DFT results

crystal, system, theory, remark, "mean adsorption energy per O atom (O taken from gaseous H2O minus H2, negative if exothermic) [eV]"
layer of atomic O on the Rh(111) surface, O coverage of 10.6 atoms/nm², RPBE on rescaled rev-vdW-DF2 geometries, the same calculation in rev-vdW-DF2 missed its lab check on pure metals, 1.05